{"compound": "NaYRuH₆", "space_group": "F-43m, no. 216", "system": "Zr on the Y site (ZrY)", "method": "r2SCAN with HSE06 band edges", "unpaired-electron count n_unp at a net charge of +1": 0.00, "unpaired-electron count n_unp at a net charge of 0": 1}